DFT results

GGA-PBEsol run on Al5As2Sb3 in I-4m2 (remark: without LO-TO splitting) finished: maximum zone-center phonon frequency (no LO-TO splitting) = 352 cm^-1
GGA-PBEsol run on monoclinic CSi3 in C2/m, monoclinic (remark: without LO-TO splitting) finished: maximum zone-center phonon frequency (no LO-TO splitting) = 825 cm^-1
HSE run on CaLa2Hg3 in P4/mmm (remark: without LO-TO splitting) finished: maximum zone-center phonon frequency (no LO-TO splitting) = 151 cm^-1
GGA-PBEsol run on rhombohedral lutetium yttrium bismuth oxide (Lu2YBiO6) in R3, rhombohedral, cell parameters taken from Lu2BiSbO6 (remark: without LO-TO splitting) finished: maximum zone-center phonon frequency (no LO-TO splitting) = 553 cm^-1
LDA run on half-Heusler MgAuSn (remark: without LO-TO splitting) finished: maximum zone-center phonon frequency (no LO-TO splitting) = 215 cm^-1
r²SCAN run on TiGe3O8 in C2/m (remark: without LO-TO splitting) finished: maximum zone-center phonon frequency (no LO-TO splitting) = 837 cm^-1
GGA-PBEsol run on cubic Li-Mo-Os-Ga compound LiMoOsGa in F-43m, cubic (remark: without LO-TO splitting) finished: maximum zone-center phonon frequency (no LO-TO splitting) = 449 cm^-1
HSE run on Ti4Cr in I4/m, -1.5% biaxial strain in the (001) plane (remark: without LO-TO splitting) finished: maximum zone-center phonon frequency (no LO-TO splitting) = 305 cm^-1